DFT results

compound; space group; functional; remark; bulk-to-shear modulus ratio; longitudinal wave velocity [km/s]; speed of sound (transverse waves) [km/s]; average elastic wave velocity vm [km/s]; θD [K]; theoretical minimum κL [W/m-K]
Y4Te3Se2S2; C2/m; r2SCAN+rVV10; -; 2.10; 4.14; 2.23; 2.49; 243; 0.51
CrRh₆Pt; P4/mmm; r2SCAN meta-GGA; metallic, and in good metals electrons carry most of the heat; 1.72; 5.85; 3.35; 3.72; 461; 1.2
MgHfP2; R-3m; r2SCAN meta-GGA; metallic, and in good metals electrons carry most of the heat; 1.63; 5.44; 3.16; 3.51; 393; 0.93
Sr₂SnS₅; P2₁2₁2; r2SCAN meta-GGA; -; 1.71; 4.61; 2.65; 2.94; 304; 0.67